| formula | symmetry | case | functional | remark | result | measured |
|---|---|---|---|---|---|---|
| CsScHf2O6 | P4/mmm | - | PBE | - | V/N 13.9 Å^3/atom | - |
| ZrTiNbN3 | Imm2 | +1.6% biaxial strain parallel to (001) | PBE | - | near-Fermi-level density of states (DOS, window half-width ≈ 0.2 eV) 0.423 states/eV per atom; total energy per atom referenced to zero strain 8.082 meV per atom; ⟨σ∥⟩ (tension positive) 7.492 GPa | - |
| Ba2SrPbO | P4/mmm | +3.6% (001) biaxial strain, out-of-plane dimension fixed | PET-MAD-S 1.6 (machine-learned potential) | - | total energy per atom referenced to zero strain 21.92 meV per atom; ⟨σ∥⟩ (tension positive) 2.877 GPa | - |
| BaSrZr2O6 | Amm2 | -1% biaxial strain parallel to (001) | LDA | - | total energy per atom referenced to zero strain 2.973 meV per atom; ⟨σ∥⟩ (tension positive) -3.299 GPa | - |
| CaBe2As2 | P-3m1 | uniaxially strained by +1% along [0001] | PET-OMAD-S+D3(BJ) (machine-learned potential) | - | V/N 16.7 Å^3/atom | - |
| spinel zinc aluminum sulfide | - | uniaxially strained by +1.6% along [110], zero transverse strain | HSE06@PBE | - | calculated Eg 3.29 eV | unstrained ZnAl2S4 (spinel, Fd-3m): band gap = 3.42 eV |
| SnGe4O5 | I4/mmm | - | MACE-MPA-0 (machine-learned potential) | doubtful: it relaxed to a cell whose proportions differ from the given one's by over 8%; without LO-TO splitting | highest-frequency Γ mode without LO–TO splitting 484 1/cm | - |
| PtZnSb2 | P-3m1 | - | LDA | - | V/N 20.8 Å^3/atom | - |